Q: What does r2SCAN ΔSCF give for the complex formed by a vacant Zn site and Sn replacing In in IGZO (InGaZnO$_4$) in P2/m, monoclinic (Ga and Zn ordered in rows, charge -1, on the In site with 6 O at 2.17 to 2.23 Å, atom: O with 2 Ga at 1.84 Å and 1 Zn at 2.12 Å, 2.1 Å from the defect) (remark: such values missed their lab check)?
A: The oxygen 1s core-electron binding energy minus its value at the same site in the defect-free lattice is -1.12 eV, the O 1s core-level binding energy shift relative to the average over O sites in the perfect crystal is -0.86 eV, the initial-state contribution to the O 1s core-level shift relative to the same site in the perfect crystal is -1.18 eV and the final-state term of the O 1s CLS (referenced to the equivalent site in the defect-free bulk) is 0.06 eV.

Q: What does r2SCAN+rVV10 give for atomic Cl adsorbed on Si(100)-(2×1), with one F on each dimer atom (coverage 0.85 per nm²) (remark: a bond of the surface opens; some Bader basins are ill defined)?
A: The Q$_{Bader}$(adsorbate), net is -0.74 e.

Q: What does rev-vdW-DF2 give for interstitially dissolved S in the subsurface region of Al$_3$Sc(111) terminated by Al and Sc (1.1 S nm⁻², minimum-energy subsurface site no deeper than 2.15 Å) (remark: metastable, as a structure with a displaced host atom lies over 1 eV lower)?
A: The smallest of the three sulfur vibration frequencies in the rigid-lattice approximation is 178 1/cm, the middle of three vibrational eigenfrequencies with only the S atom free to move is 232 1/cm and the S vibrational frequency (highest of three modes, frozen lattice) is 400 1/cm.

Q: What does transition-state theory on HSE06-D3(BJ)//r2SCAN+rVV10 give for bis(ethylcyclopentadienyl)ruthenium adsorbed on a full inhibitor layer of aniline (bound by aniline + OH* → C6H6N* + H2O; 4.2 per nm²), less one molecule per cell, on Cu2O(100) with 5.6 bridging OH per nm² (a model of copper's native oxide) (1.43 nm² cell) (remark: not checked against measurements; with estimated vibrations)?
A: The activation energy for molecular desorption from the Arrhenius equation at 250 °C is 0.74 eV, the 150 °C rate constant for desorption as the intact molecule, as log10(k/s⁻¹) is 9.4, the 250 °C rate constant for desorption as the intact molecule, as log10(k/s⁻¹) is 11.1 and the 350 °C rate constant for desorption as the intact molecule, as log10(k/s⁻¹) is 12.3.

Q: What does DD-PBE0 on HSE06 geometries give for Si on Hf's site in HfSiO4 in I41/amd (charge +2, spin 1, about C1 symmetry, nucleus: Hf with 8 O at 2.05 to 2.56 Å, 4.07 Å from the atom with the most spin) (remark: a lower, rearranged state exists)?
A: The spin density integrated over the atom's Voronoi cell is -0.011 electrons.

Task: estimate the optB88-vdW//rev-vdW-DF2 result for SiH$_2$I(a) → SiHI(a) + H(a) on CoSi(100)-Co/Si (remark: not checked against measurements; a bond is so stretched that an adsorbate may be little more than its pieces).
Answer: ΔE of reaction with adsorbates at infinite separation 0.26 eV

Q: What does ωB97M-V//ωB97X-D3(BJ) give for gaseous [AlMe2Cl]2 (name: chlorodimethylaluminium dimer) (remark: not checked against measurements; unsure, as CCSD(T) disagrees)?
A: The vertical detachment energy of the rearranged anion is 3.00 eV.

Task: estimate the scalar-relativistic r2SCAN result for the H–Rb pair (neutral atoms, isolated) (lowest-energy electronic state found).
Answer: energy of the next electron configuration found above the lowest at 1 Å separation 0.01 eV, energy of the next electron configuration found above the lowest at 1.1 Å separation 0.38 eV and energy of the next electron configuration found above the lowest at 1.2 Å separation 0.81 eV

Task: estimate the rev-vdW-DF2 result for a (111) slab of titanium disilicide (TiSi$_2$) in Fddd, orthorhombic (outer planes as cut: Ti/Ti/Si/Si at depths of 0.0/0.9/1.3/2.2 Å, axes: 4.8 × 8.3 × 8.5 Å) (remark: not checked against measurements).
Answer: electron work function 3.44 eV
In the lab, TiSi2 (Fddd) shows a work function of 3.95 eV.

Q: What does DFT-LDA give for wurtzite-structure GaN with 41.7% of its cation sites occupied by Y (unstressed, one Ga$_{28}$Y$_{20}$N$_{48}$ SQS, uniform polarity inversion across the flat-layer hexagonal state) (remark: not checked against measurements)?
A: The ferroelectric switching energy barrier is 165.8 meV per formula unit and the relative energy of the reversed state (initial state = 0, dopants not redistributed) is -10.0 meV per formula unit.

Task: estimate the GGA-PBEsol result for polar orthorhombic (Pca21) HfO2 with Ca on 3.12% of the cation sites and compensating vacancies on 1.56% of the O sites (stress-free, one quasi-random Hf31CaO63 cell, uniform polarization reversal through the tetragonal structure) (remark: not checked against measurements).
Answer: ferroelectric switching energy barrier 61.1 meV per formula unit, relative energy of the reversed state (initial state = 0, dopants not redistributed) 15.2 meV per formula unit and spontaneous polarization P$_s$ (half the switched charge along c) 49.9 μC cm⁻²

Task: estimate the optB88-vdW//rev-vdW-DF2 result for CHC adlayer on Si-terminated RhSi(011), MnP structure type, axes chosen so that b < a < c (A = 1.58 nm²) (remark: not checked against measurements; the surface itself rearranges; lies above a mixture of thinner and denser layers in rev-vdW-DF2).
Answer: mean formation energy per adsorbate at 5.1 per nm², against CH$_4$(g) and H$_2$(g) 3.64 eV and mean formation energy per adsorbate at 7.6 per nm², against CH$_4$(g) and H$_2$(g) 3.79 eV

Task: estimate the r2SCAN+rVV10 result for the reaction AlMe3 → AlMe2* + Me* (AlMe3 = trimethylaluminium) on bare Mo(110) (1.12 nm² cell).
Answer: d$_{TS}$(Al–C) of the bond cleaved in the reaction 2.12 Å and lower bound on the saddle-point imaginary frequency 86 1/cm

Task: estimate the r2SCAN-D4/SMD//B3LYP-D4 result for H$_3$PO$_4$ attack on an In(OH)$_2$(H$_2$O)-OIn(OH)$_2$(H$_2$O) cluster representing In$_2$O$_3$ with In–O bond rupture in aqueous medium (3 additional explicit water molecules, 1 M etchant, pathway in which the metal first binds the incoming group) (remark: this method missed its lab check; the change with temperature is unreliable; the metal has fewer neighbors than in many solids, so may react far more easily than its film; the metal may hold too few waters; ωB97M-V's barriers on metals are below measured ones; forms with a further bridge, which can be much lower, were left out).
Answer: log10 of the Eyring rate constant per bond (s⁻¹) at 80 °C and 1 M etchant 8.1 and log10 of the Eyring rate constant per bond (s⁻¹) at 160 °C and 1 M etchant 9.0

Q: What does rev-vdW-DF2 give for the reaction Ir(C2H4)(Cp)* → Ir(Cp)* + C2H4* on Al/Ir-terminated IrAl(110)?
A: The length of the breaking Ir-C bond in the transition state is 2.86 Å, the transition-state imaginary-mode wavenumber with immobile slab atoms, sign dropped is 298 1/cm, the Q$_{ads}$^TS (Bader, net) is -0.84 e and the ZPE correction to E$_a$,fwd is -0.03 eV.

Q: What does transition-state theory on HSE06-D3(BJ)//r2SCAN+rVV10 give for the reaction GeH4(g) → GeH3* + H* (dissociative adsorption) at the two atoms of one dimer (bare Si and bare Si) on bare Si$_{0.5}$Ge$_{0.5}$(001)-2×1 surface (surface supercell of 2.46 nm²) (remark: r2SCAN+rVV10 missed its lab check on barriers; one random arrangement of the alloy)?
A: The log₁₀ of the first-order rate constant for reaction from the adsorbed state, in s⁻¹, at 800 °C is 10.6 and the log₁₀ of the first-order rate constant for reaction from the adsorbed state, in s⁻¹, at 1000 °C is 10.8.